formula & symmetry & system & method & atomic volume [Å^3/atom] \\
\hline
YNbCoNi & Amm2 & at 6 GPa & GGA-PBEsol & 15.4 \\